[r2SCAN] GaPbSbO6 (P-31c, no. 163): mean electron effective mass = 0.15 m_e